Calculated properties

A surface Ru atom (bonded to 9 Ru, and to F of the adsorbate; 1.2 Å below the adsorbate-free surface's top heavy atom) beside intact adsorbed CH3F on 0.25 ML O(hcp)/Ru(0001)-(2×2) (0.99 nm⁻² coverage) was studied in RPBE ΔSCF on r²SCAN+rVV10 geometries (remark: its lab check passed, but had no case like this), where its core-level Ru 3d5/2 binding energy (from the Fermi level, calibrated to one measured line) equals 279.62 eV and its core-level Ru 3d5/2 binding-energy shift (relative to the substrate's own line) equals -0.37 eV.